Ag2PdO2 (space group Immm), at 2 GPa; PET-OMat-S (machine-learned potential); lowest optical phonon frequency at Γ (imaginary shown as negative): 35.92 cm^-1
Co₃MnSiO₇ (space group #173); PBE+U; highest spin moment of any atom: 2.950 μB
HfZrSe₄ (space group #164), (0001) plane strained biaxially by +2.25%; PBE+D3(BJ); out-of-plane strain normal to (0001): -0.931 %
Sn₄S₇Se (space group #8), (100) plane strained biaxially by +1.5%; PBE+D3(BJ); volume: 23.3 Å^3/atom
KAuO₂ (space group #63); DFT-PBEsol (remark: doubtful; without LO-TO splitting); top zone-centre optical mode: 605 cm^-1
Ge₂SSe, freestanding sheet, +0.5% in-plane uniaxial strain perpendicular to the shortest lattice vector; DFT-PBEsol; strain energy Es: 0.053 meV atom⁻¹; uniaxial stress (tension positive): 0.083 N/m
Al₂SeS (space group #187), (0001) plane strained biaxially by -2.4%; PBE+D3+SOC; theoretical band gap: 1.39 eV
Sr2SnTiO6 (space group Pmm2), on the lattice of Ba2SnTiO6; DFT-HSE06; theoretical band gap: 3.53 eV
MoOS (space group P4/nmm); DFT (LDA); density of states within about 0.2 eV of the Fermi energy: 0.519 states/eV per atom
L10 MnPd (space group P4/mmm); DFT-PBEsol (remark: not the ground state; doubtful); density of states within about 0.2 eV of the Fermi energy: 0.421 states/eV per atom
Fe2CoNi (space group I-4m2), +2.4% uniaxial strain along [110]; DFT-PBEsol; volume: 10.9 Å^3/atom
Sc₂GeSiO₇ (space group #8), (010) plane strained biaxially by +1.6%; DFT-PBE; maximum first-shell bond length around silicon: 1.669 Å; out-of-plane strain normal to (010): -1.681 %
zinc blende CdTe, (111) plane strained biaxially by +2%; bond-order (force field); strain energy Es: 5.781 meV atom⁻¹; ⟨σ∥⟩ (tension positive): 1.339 GPa
cubic SrF₂, under biaxial strain of +2% in the (110) plane, other dimensions fixed; DFT-PBEsol; avg. NN distance rNN: 2.519 Å; minimum first-shell coordination distance d_min of F: 2.519 Å; maximum first-shell bond length around fluorine: 2.542 Å
Zr₃N₄ (space group #220); DFT-PBEsol (remark: without LO-TO splitting); top zone-centre optical mode: 764 cm^-1
Hf₃TiO₈ (space group #65), keeping the Hf₃ZrO₈ lattice; DFT-r2SCAN (remark: without LO-TO splitting); top zone-centre optical mode: 684 cm^-1
VTi₃Si₄ (space group #6); WC; density of states within about 0.2 eV of the Fermi energy: 0.548 states/eV per atom
Cs₂LiIrC₆N₆ (space group #225); DFT (LDA); hole conductivity effective mass (directional harmonic mean): 2.137 m0
Ta₂O₅ (space group #55); DFT-PBE; ΔE relative to Pmm2: 15.29 meV atom⁻¹
Li₈HfO₆ (space group #148); DFT-PBE; volume: 9.2 Å^3/atom
Mn₃Ni₃SbP₂ (space group #174); SevenNet-l3i5 (machine-learned potential); C44: 53.23 GPa
Sc₂H₃Br₃ (space group #155); vdW-DF-cx; ΔEf: -1.35 eV/atom
Pb₅SSe₄ (space group #139); DFT-PBE; average electron effective mass: 0.12 m0
LaPTe₃ (space group #11); MACE-MPA-0 (machine-learned potential) (remark: doubtful: it relaxed to a cell whose proportions differ from the given one's by over 8%); ΔEf: -0.75 eV/atom